According to WC, the Nb-Au compound Nb3Au2 (I4/mmm, No. 139) has a density of states within about 0.4 eV of the Fermi level of 0.660 states/eV per atom.
At the HSE06 level, the hafnium zirconium nitride Hf2ZrN (Pnna, No. 52) shows a density of states within about 0.4 eV of the Fermi level of 0.403 states/eV per atom.
At the rev-vdW-DF2+U level, Cu2Ag2EuSrGe4 (C222, No. 21) shows a density of states within about 0.4 eV of the Fermi level of 0.343 states/eV per atom, a spin polarisation near the Fermi level of 2.76 % and a largest spin moment on one atom of 6.710 μB.
At the PBEsol level, Nb substituting for Zr in zirconium tantalum germanide Zr3Ta2Ge3 (P63/mcm, No. 193) (1 in 12) shows a density of states within about 0.4 eV of the Fermi level of 0.597 states/eV per atom.
According to r2SCAN, the Mg-In-Ga compound Mg6InGa5 (C2/m, No. 12) has a density of states within about 0.4 eV of the Fermi level of 0.316 states/eV per atom.
According to LDA (VWN), Mg substituting for Pt in 1T-platinum diselenide (P-3m1, No. 164) (16.7% Mg) has a density of states within about 0.4 eV of the Fermi level of 0.320 states/eV per atom.
According to HSE06, a neutral Pd vacancy defect (next to 4 Ni and 8 Pd) in Pd-Ni-Ag compound Pd6NiAg (P4/mmm, No. 123) (32-atom cell) has a density of states within about 0.4 eV of the Fermi level of 0.453 states/eV per atom, a spin polarisation near the Fermi level of -49.80 %, a net spin moment of the cell of 12.11 μB and a largest spin moment on one atom of 1.473 μB.
At the AM05 level, the silver manganese titanium sulfide AgMnTiS4 (Imma, No. 74) shows a density of states within about 0.4 eV of the Fermi level of 0.500 states/eV per atom and a largest spin moment on one atom of 3.054 μB.
According to LDA, zirconium tritelluride (ZrTe3) (P21/m, No. 11) has a density of states within about 0.4 eV of the Fermi level of 0.327 states/eV per atom.
At the BLYP level, the Mg-Ni-In compound Mg2Ni3In3 (P63/mcm, No. 193) shows a density of states within about 0.4 eV of the Fermi level of 0.374 states/eV per atom.
According to HSE03, a neutral Ir-on-Co antisite defect in W-Ir-Co compound W2IrCo (P4/mmm, No. 123) (32-atom cell) has a density of states within about 0.4 eV of the Fermi level of 0.399 states/eV per atom.
According to HSE06, a neutral N vacancy defect (site 4 of 7) in hafnium zirconium niobium nitride HfZr4Nb2N7 (Cm, No. 8) (42-atom cell) has a density of states within about 0.4 eV of the Fermi level of 0.274 states/eV per atom.